According to PBEsol on HSE06 geometries, the Ti-N pair (Ti(Hf)–N(O)) in monoclinic HfO2 (charge +2, spin 1/2, on the O site with 3 Hf at a mean 2.08 Å, about C1 symmetry, nucleus: O with 1 N at 1.37 Å, 2 Hf at 2.23 to 2.26 Å and 1 Ti at 2.26 Å, 1.37 Å from the atom with the most spin) has a Fermi contact hyperfine coupling a_iso of ¹⁷O of -5.04 MHz, a ¹⁷O anisotropic hfi parameter (A∥ − a)/2 of -20.8 MHz, a quadrupolar coupling constant χ of oxygen-17 of -10.4 MHz and a Voronoi spin population of the atom of 0.125 electrons.
According to r2SCAN, interstitial Ru in amorphous Zn2SiO4 (defect charge +3, energetically preferred site of each cell, arithmetic mean over cells) (remark: a learned potential made the glass) has a total magnetic moment of 2 μB.